Relaxed structures from a DFT study of these cases, among others:
- a bilayer of SnSSe (S-Sn-Se from the bottom) on GaSe in AbbA BaC stacking; sites lettered from the bottom, anions in capitals, strained to a common lattice
- a bilayer of SnSSe (S-Sn-Se from the bottom) on GaSe in AbbA CbA stacking; sites lettered from the bottom, anions in capitals, strained to a common lattice
- a bilayer of SnSSe (S-Sn-Se from the bottom) on GaSe midway between AbbA BaC and AbbA CbA stacking; sites lettered from the bottom, anions in capitals, strained to a common lattice
- a bilayer of SnSSe (S-Sn-Se from the bottom) on GaSe in AbbA AcB stacking; sites lettered from the bottom, anions in capitals, strained to a common lattice
- a bilayer of SnSSe (S-Sn-Se from the bottom) on GaSe sliding from AbbA BaC to AbbA CbA stacking; sites lettered from the bottom, anions in capitals, strained to a common lattice
- a bilayer of SnSSe (S-Sn-Se from the bottom) on GaSe with its upper layer shifted 1/6 of the cell's long diagonal from AbbA AcB stacking; sites lettered from the bottom, anions in capitals, strained to a common lattice
- a bilayer of SnSSe (S-Sn-Se from the bottom) on GaSe with its upper layer shifted 5/12 of the cell's long diagonal from AbbA AcB stacking; sites lettered from the bottom, anions in capitals, strained to a common lattice
- a bilayer of SnSSe (S-Sn-Se from the bottom) on GaSe with its upper layer shifted 7/12 of the cell's long diagonal from AbbA AcB stacking; sites lettered from the bottom, anions in capitals, strained to a common lattice

They can include metastable forms, forms that only their symmetry keeps from distorting, and reference structures, such as a clean host or a free molecule. Many lattices were held, and may come from another functional.

A free-standing sheet (2 Ga, 1 S, 3 Se and 1 Sn atoms), relaxed in r2SCAN+rVV10:
7
Lattice="3.2423 -1.872 0 3.2423 1.872 0 0 0 26" pbc="T T F"
Se 0 0 7.179
Ga 2.162 0 8.345
Ga 2.162 0 10.777
Se 0 0 11.944
S 0 0 15.81
Sn 4.323 0 17.255
Se 2.162 0 18.853

A free-standing sheet (2 Ga, 1 S, 3 Se and 1 Sn atoms), relaxed in r2SCAN+rVV10 with the layers' lateral shift held:
7
Lattice="3.2423 -1.872 0 3.2423 1.872 0 0 0 26" pbc="T T F"
Se 0.012 0 7.318
Ga 2.173 0 8.484
Ga 2.152 0 10.916
Se 6.47 0 12.082
S 1.089 0 15.652
Sn 5.401 0 17.098
Se 3.237 0 18.695

A free-standing sheet (2 Ga, 1 S, 3 Se and 1 Sn atoms), relaxed in r2SCAN+rVV10:
7
Lattice="3.2423 -1.872 0 3.2423 1.872 0 0 0 26" pbc="T T F"
Se 0 0 7.528
Ga 2.162 0 8.694
Ga 2.162 0 11.126
Se 0 0 12.29
S 2.162 0 15.464
Sn 0 0 16.909
Se 4.323 0 18.505

A free-standing sheet (2 Ga, 1 S, 3 Se and 1 Sn atoms), relaxed in r2SCAN+rVV10 with the layers' lateral shift held:
7
Lattice="3.2423 -1.872 0 3.2423 1.872 0 0 0 26" pbc="T T F"
Se 6.479 0 7.492
Ga 2.156 0 8.658
Ga 2.167 0 11.09
Se 0.006 0 12.254
S 2.702 0 15.488
Sn 0.541 0 16.933
Se 4.864 0 18.53

A free-standing sheet (2 Ga, 1 S, 3 Se and 1 Sn atoms), relaxed in r2SCAN+rVV10 with the layers' lateral shift held:
7
Lattice="3.2423 -1.872 0 3.2423 1.872 0 0 0 26" pbc="T T F"
Se 6.483 0 7.469
Ga 2.16 0 8.635
Ga 2.164 0 11.067
Se 0.001 0 12.232
S 3.248 0 15.51
Sn 1.079 0 16.955
Se 5.4 0 18.552

A free-standing sheet (2 Ga, 1 S, 3 Se and 1 Sn atoms), relaxed in r2SCAN+rVV10 with the layers' lateral shift held:
7
Lattice="3.2423 -1.872 0 3.2423 1.872 0 0 0 26" pbc="T T F"
Se 0.003 0 7.504
Ga 2.165 0 8.67
Ga 2.16 0 11.102
Se 6.48 0 12.267
S 3.791 0 15.471
Sn 1.618 0 16.917
Se 5.939 0 18.514

A free-standing sheet (2 Ga, 1 S, 3 Se and 1 Sn atoms), relaxed in r2SCAN+rVV10:
7
Lattice="3.2423 -1.872 0 3.2423 1.872 0 0 0 26" pbc="T T F"
Se 0 0 7.552
Ga 2.162 0 8.718
Ga 2.162 0 11.15
Se 0 0 12.314
S 4.323 0 15.431
Sn 2.162 0 16.878
Se 0 0 18.475

A free-standing sheet (2 Ga, 1 S, 3 Se and 1 Sn atoms), relaxed in r2SCAN+rVV10 with the layers' lateral shift held:
7
Lattice="3.2423 -1.872 0 3.2423 1.872 0 0 0 26" pbc="T T F"
Se 6.475 0 7.32
Ga 2.152 0 8.486
Ga 2.169 0 10.918
Se 0.012 0 12.084
S 5.394 0 15.65
Sn 3.246 0 17.095
Se 1.088 0 18.693

A free-standing sheet (2 Ga, 1 S, 3 Se and 1 Sn atoms), relaxed in rev-vdW-DF2:
7
Lattice="3.2656 -1.8854 0 3.2656 1.8854 0 0 0 26" pbc="T T F"
Se 0 0 7.173
Ga 2.177 0 8.361
Ga 2.177 0 10.811
Se 0 0 12
S 0 0 15.758
Sn 4.354 0 17.224
Se 2.177 0 18.844

A free-standing sheet (2 Ga, 1 S, 3 Se and 1 Sn atoms), relaxed in rev-vdW-DF2 with the layers' lateral shift held:
7
Lattice="3.2656 -1.8854 0 3.2656 1.8854 0 0 0 26" pbc="T T F"
Se 0.016 0 7.307
Ga 2.193 0 8.495
Ga 2.164 0 10.945
Se 6.513 0 12.134
S 1.098 0 15.607
Sn 5.439 0 17.074
Se 3.26 0 18.693

A free-standing sheet (2 Ga, 1 S, 3 Se and 1 Sn atoms), relaxed in rev-vdW-DF2:
7
Lattice="3.2656 -1.8854 0 3.2656 1.8854 0 0 0 26" pbc="T T F"
Se 0 0 7.519
Ga 2.177 0 8.707
Ga 2.177 0 11.158
Se 0 0 12.345
S 2.177 0 15.417
Sn 0 0 16.884
Se 4.354 0 18.502

A free-standing sheet (2 Ga, 1 S, 3 Se and 1 Sn atoms), relaxed in rev-vdW-DF2 with the layers' lateral shift held:
7
Lattice="3.2656 -1.8854 0 3.2656 1.8854 0 0 0 26" pbc="T T F"
Se 6.523 0 7.479
Ga 2.169 0 8.667
Ga 2.185 0 11.118
Se 0.008 0 12.305
S 2.722 0 15.446
Sn 0.544 0 16.913
Se 4.898 0 18.531

A free-standing sheet (2 Ga, 1 S, 3 Se and 1 Sn atoms), relaxed in rev-vdW-DF2 with the layers' lateral shift held:
7
Lattice="3.2656 -1.8854 0 3.2656 1.8854 0 0 0 26" pbc="T T F"
Se 6.529 0 7.467
Ga 2.175 0 8.655
Ga 2.181 0 11.105
Se 0.001 0 12.293
S 3.273 0 15.454
Sn 1.086 0 16.921
Se 5.437 0 18.54

A free-standing sheet (2 Ga, 1 S, 3 Se and 1 Sn atoms), relaxed in rev-vdW-DF2 with the layers' lateral shift held:
7
Lattice="3.2656 -1.8854 0 3.2656 1.8854 0 0 0 26" pbc="T T F"
Se 0.006 0 7.513
Ga 2.183 0 8.701
Ga 2.174 0 11.152
Se 6.523 0 12.339
S 3.823 0 15.4
Sn 1.628 0 16.867
Se 5.979 0 18.486

A free-standing sheet (2 Ga, 1 S, 3 Se and 1 Sn atoms), relaxed in rev-vdW-DF2:
7
Lattice="3.2656 -1.8854 0 3.2656 1.8854 0 0 0 26" pbc="T T F"
Se 0 0 7.558
Ga 2.177 0 8.746
Ga 2.177 0 11.198
Se 0 0 12.385
S 4.354 0 15.363
Sn 2.177 0 16.831
Se 0 0 18.45

A free-standing sheet (2 Ga, 1 S, 3 Se and 1 Sn atoms), relaxed in rev-vdW-DF2 with the layers' lateral shift held:
7
Lattice="3.2656 -1.8854 0 3.2656 1.8854 0 0 0 26" pbc="T T F"
Se 6.516 0 7.316
Ga 2.162 0 8.504
Ga 2.189 0 10.955
Se 0.018 0 12.143
S 5.428 0 15.594
Sn 3.271 0 17.061
Se 1.098 0 18.681

A free-standing sheet (2 Ga, 1 S, 3 Se and 1 Sn atoms), relaxed in optB86b-vdW:
7
Lattice="3.2584 -1.8812 0 3.2584 1.8812 0 0 0 26" pbc="T T F"
Se 0 0 7.174
Ga 2.172 0 8.365
Ga 2.172 0 10.81
Se 0 0 12.002
S 0 0 15.755
Sn 4.344 0 17.221
Se 2.172 0 18.842

A free-standing sheet (2 Ga, 1 S, 3 Se and 1 Sn atoms), relaxed in optB86b-vdW with the layers' lateral shift held:
7
Lattice="3.2584 -1.8812 0 3.2584 1.8812 0 0 0 26" pbc="T T F"
Se 0.016 0 7.307
Ga 2.189 0 8.498
Ga 2.158 0 10.944
Se 6.498 0 12.134
S 1.096 0 15.605
Sn 5.427 0 17.072
Se 3.252 0 18.692

A free-standing sheet (2 Ga, 1 S, 3 Se and 1 Sn atoms), relaxed in optB86b-vdW:
7
Lattice="3.2584 -1.8812 0 3.2584 1.8812 0 0 0 26" pbc="T T F"
Se 0 0 7.516
Ga 2.172 0 8.707
Ga 2.172 0 11.153
Se 0 0 12.342
S 2.172 0 15.418
Sn 0 0 16.886
Se 4.344 0 18.504

A free-standing sheet (2 Ga, 1 S, 3 Se and 1 Sn atoms), relaxed in optB86b-vdW with the layers' lateral shift held:
7
Lattice="3.2584 -1.8812 0 3.2584 1.8812 0 0 0 26" pbc="T T F"
Se 6.509 0 7.477
Ga 2.164 0 8.667
Ga 2.18 0 11.113
Se 0.008 0 12.303
S 2.716 0 15.446
Sn 0.543 0 16.914
Se 4.887 0 18.533

A free-standing sheet (2 Ga, 1 S, 3 Se and 1 Sn atoms), relaxed in optB86b-vdW with the layers' lateral shift held:
7
Lattice="3.2584 -1.8812 0 3.2584 1.8812 0 0 0 26" pbc="T T F"
Se 6.515 0 7.464
Ga 2.17 0 8.654
Ga 2.176 0 11.101
Se 0.001 0 12.29
S 3.266 0 15.455
Sn 1.084 0 16.923
Se 5.425 0 18.542

A free-standing sheet (2 Ga, 1 S, 3 Se and 1 Sn atoms), relaxed in optB86b-vdW with the layers' lateral shift held:
7
Lattice="3.2584 -1.8812 0 3.2584 1.8812 0 0 0 26" pbc="T T F"
Se 0.006 0 7.505
Ga 2.178 0 8.695
Ga 2.168 0 11.142
Se 6.509 0 12.331
S 3.813 0 15.408
Sn 1.625 0 16.876
Se 5.966 0 18.496

A free-standing sheet (2 Ga, 1 S, 3 Se and 1 Sn atoms), relaxed in optB86b-vdW:
7
Lattice="3.2584 -1.8812 0 3.2584 1.8812 0 0 0 26" pbc="T T F"
Se 0 0 7.552
Ga 2.172 0 8.742
Ga 2.172 0 11.189
Se 0 0 12.379
S 4.344 0 15.369
Sn 2.172 0 16.837
Se 0 0 18.458

A free-standing sheet (2 Ga, 1 S, 3 Se and 1 Sn atoms), relaxed in optB86b-vdW with the layers' lateral shift held:
7
Lattice="3.2584 -1.8812 0 3.2584 1.8812 0 0 0 26" pbc="T T F"
Se 6.501 0 7.315
Ga 2.157 0 8.505
Ga 2.184 0 10.951
Se 0.018 0 12.142
S 5.416 0 15.594
Sn 3.263 0 17.061
Se 1.096 0 18.682

A free-standing sheet (2 Ga, 1 S, 3 Se and 1 Sn atoms), relaxed in LDA:
7
Lattice="3.2056 -1.8508 0 3.2056 1.8508 0 0 0 25" pbc="T T F"
Se 0 0 6.745
Ga 2.137 0 7.914
Ga 2.137 0 10.317
Se 0 0 11.488
S 0 0 15.216
Sn 4.274 0 16.667
Se 2.137 0 18.268

A free-standing sheet (2 Ga, 1 S, 3 Se and 1 Sn atoms), relaxed in LDA with the layers' lateral shift held:
7
Lattice="3.2056 -1.8508 0 3.2056 1.8508 0 0 0 25" pbc="T T F"
Se 0.012 0 6.891
Ga 2.148 0 8.061
Ga 2.127 0 10.464
Se 6.398 0 11.635
S 1.076 0 15.046
Sn 5.34 0 16.499
Se 3.201 0 18.099

A free-standing sheet (2 Ga, 1 S, 3 Se and 1 Sn atoms), relaxed in LDA:
7
Lattice="3.2056 -1.8508 0 3.2056 1.8508 0 0 0 25" pbc="T T F"
Se 0 0 7.128
Ga 2.137 0 8.298
Ga 2.137 0 10.702
Se 0 0 11.872
S 2.137 0 14.818
Sn 0 0 16.272
Se 4.274 0 17.871

A free-standing sheet (2 Ga, 1 S, 3 Se and 1 Sn atoms), relaxed in LDA with the layers' lateral shift held:
7
Lattice="3.2056 -1.8508 0 3.2056 1.8508 0 0 0 25" pbc="T T F"
Se 6.403 0 7.091
Ga 2.128 0 8.26
Ga 2.145 0 10.664
Se 0.009 0 11.834
S 2.673 0 14.845
Sn 0.534 0 16.299
Se 4.807 0 17.898

A free-standing sheet (2 Ga, 1 S, 3 Se and 1 Sn atoms), relaxed in LDA with the layers' lateral shift held:
7
Lattice="3.2056 -1.8508 0 3.2056 1.8508 0 0 0 25" pbc="T T F"
Se 6.408 0 7.072
Ga 2.134 0 8.241
Ga 2.141 0 10.645
Se 0.002 0 11.816
S 3.214 0 14.861
Sn 1.066 0 16.316
Se 5.336 0 17.916

A free-standing sheet (2 Ga, 1 S, 3 Se and 1 Sn atoms), relaxed in LDA with the layers' lateral shift held:
7
Lattice="3.2056 -1.8508 0 3.2056 1.8508 0 0 0 25" pbc="T T F"
Se 0.005 0 7.122
Ga 2.142 0 8.291
Ga 2.134 0 10.696
Se 6.404 0 11.866
S 3.753 0 14.802
Sn 1.599 0 16.257
Se 5.868 0 17.857

A free-standing sheet (2 Ga, 1 S, 3 Se and 1 Sn atoms), relaxed in LDA:
7
Lattice="3.2056 -1.8508 0 3.2056 1.8508 0 0 0 25" pbc="T T F"
Se 0 0 7.179
Ga 2.137 0 8.348
Ga 2.137 0 10.753
Se 0 0 11.923
S 4.274 0 14.749
Sn 2.137 0 16.204
Se 0 0 17.805

A free-standing sheet (2 Ga, 1 S, 3 Se and 1 Sn atoms), relaxed in LDA with the layers' lateral shift held:
7
Lattice="3.2056 -1.8508 0 3.2056 1.8508 0 0 0 25" pbc="T T F"
Se 6.402 0 6.896
Ga 2.128 0 8.066
Ga 2.144 0 10.469
Se 0.012 0 11.64
S 5.332 0 15.039
Sn 3.209 0 16.492
Se 1.076 0 18.093

A free-standing sheet (2 Ga, 1 S, 3 Se and 1 Sn atoms), relaxed in r2SCAN+rVV10 with the layers' lateral shift held:
7
Lattice="3.2423 -1.872 0 3.2423 1.872 0 0 0 26" pbc="T T F"
Se 3.241 1.86 7.407
Ga 2.159 -0.012 8.573
Ga 2.164 0.009 11.005
Se 3.244 -1.857 12.171
S 3.246 0.457 15.567
Sn 1.08 0.472 17.013
Se 5.402 0.475 18.61
